Computed values

Calculations on KAuCdSe2 [P-1] with HSE06 yield a computed width of the largest electronic gap close to EF of 2.576 eV and a computed highest occupied to lowest unoccupied eigenvalue gap of 2.576 eV.
With HISS, we obtain for substitutional Zr on the Pb site (ZrPb) in alpha-PbO (sublattice concentration 1/16) a computed width of the largest electronic gap close to EF of 2.099 eV and a computed highest occupied to lowest unoccupied eigenvalue gap of 0.000 eV. In experiments on undoped PbO (litharge (α, tetragonal), P4/nmm), the band gap is 1.9 eV.